DFT results

[DFT (r2SCAN)] cubic sodium tetraselenophosphate (110): ionization potential (IP) = 4.33 eV
[DFT (r2SCAN)] Sr7Bi8Ru6O42 in P3: largest atomic magnetic moment = 1.48 Bohr magnetons, magnetisation μ0M = 0.00 T, FM stabilisation energy against the most favourable competing order = -57 meV per magnetic atom